Simulation summary

Within B2GP-PLYP-D3(BJ)//ωB97X-D3(BJ), gaseous GaH2(hmds) (name: (bis(trimethylsilyl)amido)dihydridogallium) (remark: not checked against measurements) is found to have an adiabatic ionization potential of 8.02 eV, an EA_adiab of 0.36 eV and a vertical electron detachment energy of the anion of 1.43 eV. Within ωB97M-V//ωB97X-D3(BJ), gaseous SiCl2(hmds) (name: (bis(trimethylsilyl)amido)dichlorosilicon) (remark: not checked against measurements) is found to have an adiabatic ionization energy (rearranged cation) of 5.40 eV. Within ωB97M-V//ωB97X-D3(BJ), gaseous [MgF2]2 (name: magnesium difluoride dimer) (remark: not checked against measurements; unsure, as CCSD(T) disagrees) is found to have an adiabatic ionization potential of 11.94 eV. gaseous SnCl2(hfac) (name: dichloro(hexafluoroacetylacetonato)tin) was studied in ωB97M-V//ωB97X-D3(BJ) (remark: not checked against measurements), where its adiabatic ionization potential equals 7.50 eV. Within r2SCAN-D4//ωB97X-D3(BJ), gaseous Co(acac)(C4H6) (name: (acetylacetonato)(butadiene)cobalt) (remark: not checked against measurements; a ground state's spin is unsure) is found to have an adiabatic ionization potential of 6.80 eV, an EA_adiab of 0.22 eV and a vertical electron detachment energy of the anion of 1.40 eV.